DFT results

tantalum carbide in Fm-3m, vacancy-mediated migration of Sn, on Ta's site, paired with a vacancy of Ta, rich limits set by the pure elements or spontaneous vacancies, ignoring other compounds by optB86b-vdW on r²SCAN geometries (remark: the same calculation in r2SCAN missed its lab check; diffusion in real samples may be far faster) → activation energy for diffusion including vacancy formation in the tantalum-rich limit 8.20 eV, activation energy for diffusion including vacancy formation in the carbon-rich limit 7.61 eV
monoclinic zirconium dioxide, substitutional Cr on the Zr site, charge 0, spin 1, about C1 symmetry, nucleus: Zr with 7 O at 2.06 to 2.28 Å, 3.27 Å from the atom with the most spin by HSE (remark: hardly checked against measurements for such a metal; the isotropic part is numerically unsure by about 3 MHz; the isotropic part lacks core polarization) → ⁹¹Zr isotropic hyperfine coupling constant -5.21 MHz
OH_S substitutional complex in monolayer 1T-HfS2 without substrate by rev-vdW-DF2 (remark: such values missed their lab check) → (-1/+1) thermodynamic transition level above the valence band edge 1.28 eV, (-1/+1) thermodynamic transition level below the conduction band edge -0.06 eV, Fermi-level position of the +1/-1 charge-state transition, with the vacuum level as zero -5.24 eV
pristine Cu(111), Cl atom (in AlCl2; bonded to Al, and to Cu of the surface) of the adsorbed product of the step AlCl3 → AlCl2* + Cl*, coverage 1.14 per nm² by PBEsol ΔSCF on r²SCAN+rVV10 geometries (remark: its lab check passed, but had no case like this; the product may have lower forms) → Cl 2p3/2 BE (vs. EF, one-point calibration to experiment) 198.52 eV
anatase titanium dioxide in I4_1/amd, substitutional vanadium on the Ti site, charge -1, spin 1, about C2v symmetry, nucleus: O with 3 Ti at 1.90 to 2.01 Å, 4.28 Å from the atom with the most spin, mean of 2 alike by r²SCAN on HSE06 geometries (remark: in a test radical the isotropic part was over 25% off the all-electron value) → isotropic part of the ¹⁷O hyperfine tensor -0.73 MHz, anisotropic ¹⁷O hyperfine coupling constant b (A∥ = a + 2b) 0.10 MHz
corundum (aluminum oxide), substitutional C on the O site complexed with substitutional F on the O site, charge +1, spin 1, about C1 symmetry, nucleus: O with 4 Al at 1.84 to 2.01 Å, 2.73 Å from the atom with the most spin by r²SCAN on HSE06 geometries (remark: the ground state is unsure) → ¹⁷O CQ 2.28 MHz, atomic spin population (Voronoi partitioning) 0.046 electrons
monoclinic hafnia in P2_1/c, substitutional Nb on the Hf site complexed with substitutional Sc on the Hf site, charge -1, spin 1/2, about C1 symmetry by PBEsol on HSE06 geometries → summed spin population Σρ(Hf) 0.07 electrons, summed spin population Σρ(Nb) 0.69 electrons, summed spin population Σρ(O) 0.23 electrons, summed spin population Σρ(Sc) 0.01 electrons
Zn4SeS3 in P-43m, interstitial Ar, an ordered alloy, with the pure elements as reservoirs by rev-vdW-DF2 with HSE06 band edges (remark: a lower state may be missing; not checked against measurements) → E_form (EF at midgap) 4.29 eV, energetically most favorable charge state, Fermi level halfway between VBM and CBM 0.00 e
a-InZnO (In:Zn = 5:1), O atom (bonded to 3 In and 1 Zn; 3.67 Å from the defect) at an O vacancy holding one H (charge +1; as H on metal; the missing O was bonded to 4 In; nearest metals In at 2.0 Å, In at 2.4 Å, In at 2.4 Å, In at 2.9 Å and In at 3.4 Å) by r²SCAN (remark: not checked against measurements; a learned potential made the glass; without the cell's charged background, about 0.2 eV higher per unit of positive charge; with the core hole its sign may differ) → initial-state ΔBE(O 1s) vs. the O mean in the defect-free film 0.25 eV, change in the atom's initial-state O 1s binding energy on introducing the defect -0.07 eV
(10-14)-oriented MgCl2 surface, reaction Mg(tfac)2* → Mg vacancy + Mg(tfac)2(g) (tfac = trifluoroacetylacetonate) at a top Mg atom (originally bonded to 5 Cl), 1.56 nm² cell by RPBE//r²SCAN+rVV10 (remark: not checked against measurements) → E_des(etch product) -0.11 eV
antipolar o-ZrO2 (Pbca) with 3.12% of cation sites occupied by Ba and 6.25% by Nb, stress-free, one quasi-random Zr29Nb2BaO64 cell by r²SCAN (remark: not checked against measurements) → theoretical energy gap (counting any defect levels) 3.2 eV
S-substituted cubic BN (F-43m) ([S] = 2.7×10²¹ cm⁻³, 3.12% of N sites), periodic array of neutral dopants, at the undoped r2SCAN lattice, no spin-orbit coupling by HSE06 on r²SCAN geometries (remark: not checked against measurements) → EF − E_CBM 0.755 eV